Computed values

cubic HfNbMnFe (F-43m, No. 216) / r2SCAN meta-GGA / K_0: 207 GPa